Simulation summary

At the HSE level, Mo incorporated on the Ti sublattice in rutile (O<sub>2</sub>Ti) (charge 0, spin 1, about C2h symmetry, nucleus: Ti with 6 O at 1.89 to 2.00 Å, 2.97 Å from the atom with the most spin, mean of 2 alike) (remark: not checked against measurements) shows a ⁴⁷Ti quadrupolar coupling constant of 17.5 MHz and an asymmetry parameter of the electric-field-gradient (EFG) tensor of 0.89.